First-principles data

HSE06 run on Y,Ge-codoped m-HfO2 (P21/c), 12.5% Y and 6.25% Ge per cation site, compensating V_O on 3.12% of O sites, zero external stress, random alloy modelled by one Hf26Y4Ge2O62 SQS (remark: not checked against measurements) finished: shortest axis of the pseudocubic unit cell = 5.166 Å, intermediate pseudocubic lattice constant = 5.178 Å, largest of the three pseudocubic cell lengths = 5.321 Å
ωB97M(2) with measured sublimation enthalpies and rev-vdW-DF2's formation energy of the solid run on reaction 1/2 [ScI3]2(g) + 5/2 SiH4(g) → ScSi(s) + 3/2 SiI2(g) + 5 H2(g) (remark: the same calculation in ωB97M-V missed its lab check) finished: ΔH(298 K) of reaction = 3.26 eV
r²SCAN run on polar orthorhombic hafnium(IV) oxide (space group Pca21), defect pair of an O self-interstitial and an O self-interstitial, charge 0, at a 3-fold site of O, C1 symmetry, local vibrational mode: the highest of 2, mainly a stretch of O-O (remark: its lab check passed, but had no case like this) finished: harmonic vibrational frequency = 940 cm⁻¹, ω_harm (¹⁸O substituted for ¹⁶O at both defect O atoms) = 919 cm⁻¹, ω_harm (¹⁶O → ¹⁸O at an O 1.46 Å from the defect O) = 910 cm⁻¹
r2SCAN+rVV10 run on hydroxylated bixbyite Y2O3(111), with 3.1 bridging OH per nm², after replacing 3.1 OH per nm² by Br, 1.94 nm² cell finished: vacuum-level shift ΔE_vac from the unmodified surface, with the slab-interior potential as reference = 1.88 eV
r2SCAN+rVV10 on rescaled r2SCAN geometries run on tantalum diboride (TaB2) (space group P6/mmm), Cl diffusing interstitially (remark: not checked against measurements; the real crystal is probably full of vacancies, unlike this ideal one; the small cell strains the interstitial, raising its energy; the small cell strains the saddle, raising its energy) finished: classical (001) in-plane migration barrier (no ZPE) = 0.92 eV, energy barrier to diffusion parallel to the (001) plane with zero-point vibrational energy from r2SCAN = 0.89 eV
TASK run on an O vacancy near the interface of monoclinic HfO2(001) on amorphous SiO2, 5.9 Å into the monoclinic HfO2 from interface 1 (remark: one site in one model; shallow levels aren't counted) finished: most stable charge state for E_F at the valence band maximum of monoclinic HfO2 = 2 e, lowest-formation-energy charge state for E_F at the conduction band edge of m-HfO2 = -2 e
r2SCAN+rVV10//rev-vdW-DF2 run on Ir(MeCp)(chd) adsorbed on Ir(211) precovered with 7.7 O per nm², 1.82 nm² cell, chd: 1,3-cyclohexadiene (remark: the same calculation in rev-vdW-DF2 missed its lab check on clean surfaces; an adsorbate's ring lies on the surface, and has nearly left its metal; an adsorbed state may be short-lived) finished: adsorption energy (negative values indicate binding) = -3.01 eV
HSE06 run on amorphous Al2O3 capped with amorphous ZrO2, O atom (bonded to 4 Zr at 2.15 to 2.33 Å; 2.3 Å from the defect's centre; 5.9 Å into the amorphous ZrO2 from the interface) at an O vacancy (charge 0; 5.7 Å into the amorphous ZrO2 from the interface) in a stack (remark: one small model of the interface; includes a wider rearrangement of the stack) finished: oxygen partial atomic charge (IAO scheme, ground state) = -0.79 e
r2SCAN+rVV10 run on short-circuited RuAl(110)/Hf0.5Zr0.5O2(001)/RuAl(110) capacitor with a ferroelectric Pca2_1 film, 8 cation planes thick, ordered alloy, CsCl-type RuAl strained to fit the film, abrupt single-domain model, polarization counted from cubic fluorite, with 1 O added for each outermost cation at its top interface, polarized toward the top interface, at the interface that the polarization points away from (remark: not checked against measurements) finished: distance between the film's outermost cation plane and the first electrode plane = 2.72 Å, electrode rumpling (first atomic layer) = 0.28 Å, electrode Bader charge (half nearest the interface) = 3.46 e/nm², avg. Bader charge, outermost film O = -1.39 e, maximum O–cation rumpling at the film's termination (positive for O outward) = 1.57 Å
r2SCAN+rVV10 run on amorphous SiBCN containing 8 atomic percent hydrogen (modeled as Si28B24N54C8H10), reaction Si-C + CH3OH → Si-OCH3 + H-C of one molecule with one Si-C bond, transition state of attack on Si bonded to 3 N and 1 C, at one 1.93 Å bond chosen for a low-energy TS, the leaving C linked to 2 B and 2 Si with angles of 95°, 112° and 129° to that bond (remark: the glass is a bond-switching model) finished: q_Bader(attacked Si) = 3.02 e, QTAIM charge of the leaving C atom = -2.45 e, partial charge (Bader) on the molecule's O = -1.39 e, Bader charge on the transferred H atom = 0.65 e
r2SCAN-D4//ωB97X-D3(BJ) run on the gas-phase oxidative addition Ru(CO)3 + HBr → RuHBr(CO)3 (remark: the same calculation in ωB97M-V missed its lab check on transition metals' reaction enthalpies) finished: H(products) − H(reactants) at 298 K = -226.2 kJ/mol
LAK on r2SCAN geometries run on amorphous indium gallium zinc oxide with an atomic ratio of In:Ga:Zn = 2:1:2, O atom (bonded to 3 In at 2.04 to 2.14 Å), quenched sample no. 5, free of defects (remark: such values missed their lab check; a learned potential made the glass) finished: ¹⁷O quadrupolar coupling constant C_Q = 2.05 MHz
HSE06-D3(BJ)//r2SCAN+rVV10 with a ωB97M-V cluster correction run on (101) surface of α-cristobalite SiO2 with 4.9 Q³ silanols per nm², reaction O-H* + O-Zr(NMe2)3* → (O)2Zr(NMe2)2* + HNMe2 (later ligand exchange; following O-H* + Zr(NMe2)4 → O-Zr(NMe2)3* + HNMe2; the grafted Zr is bonded to one O and one OH of the surface), in-plane supercell area of 1.63 nm² (remark: r2SCAN+rVV10 missed its lab check on barriers; the starting surface has a lower form) finished: activation energy = 0.09 eV, backward activation energy from the adsorbed product complex = 1.22 eV, maximum rise in energy from any state to a later one on the full reaction and desorption profile = 0.88 eV
HSE06+D3(BJ) run on an S vacancy with added F near the interface of amorphous HfO2 on monolayer WS2, 1.5 Å into the monolayer WS2 from interface 1 (remark: one site in one model; not checked against measurements) finished: F binding energy at fixed charge state q = 0 (free-atom reference, positive = bound) = 4.02 eV, F binding energy at fixed charge state q = -1 (free-atom reference, positive = bound) = 3.75 eV, energy released on binding a free F atom, Fermi level at the valence band maximum of monolayer WS2 = 5.19 eV, binding energy (positive if bound) relative to a free F atom, Fermi level at mid-gap of monolayer WS2 = 4.16 eV
rev-vdW-DF2 run on RuCl2(CO)3 on Si-precovered Ru(0001) (12.6 Si/nm²), in-plane cell area 1.59 nm² (remark: the surface itself rearranges; an adsorbed state may be short-lived; it may split as it lands; the layer has a lower arrangement that the search missed; the search may have missed a lower arrangement of the layer) finished: net charge of the adsorbed species by Bader analysis = -1.74 e, adsorbate-induced work function change = 0.05 eV, largest harmonic frequency of the adsorbed species = 2030 cm⁻¹
r²SCAN run on amorphous indium zinc oxide with an atomic In:Zn ratio of 1:5, Zn atom (neighbours O at 1.91, 1.94 and 2.03 Å; H at 1.65 Å; nearest metal Zn at 2.86 Å; 1.65 Å from the defect) at interstitial H (charge -1; as H on metal; nearest metals Zn at 1.7 Å, Zn at 1.7 Å, Zn at 2.1 Å, Zn at 2.6 Å and In at 3.1 Å) (remark: not checked against measurements; a learned potential made the glass; usually not the lowest form at this charge; without the cell's charged background, about 0.2 eV higher per unit of positive charge; with the core hole its sign may differ) finished: initial-state Zn 1s core-level shift (CLS) from the mean Zn binding energy in the defect-free film = 0.24 eV, initial-state contribution to the Zn 1s binding energy shift, referenced to the same atom with no defect present = 0.26 eV